First-principles data

crystal  symmetry  method  result
triclinic KP8  No. 1  r²SCAN+rVV10, harmonic  frequency of the lowest-lying optic mode at the Brillouin-zone centre (r²SCAN, imaginary taken as negative) 33 cm^-1; highest q = 0 phonon frequency from the analytic part of the r2SCAN dynamical matrix 500 cm^-1; lowest r2SCAN phonon frequency at zone-boundary points q = G/2 (negative if imaginary) 18 cm^-1; max. imag. phonon freq. (r2SCAN, listed as negative, 0 if none) 0 cm^-1; highest phonon frequency calculated with r2SCAN 501 cm^-1; average phonon frequency ⟨ω⟩ calculated with r2SCAN 263 cm^-1
BaBi2Ta2O9  I4/mmm  HSE06  computed direct band gap 3.89 eV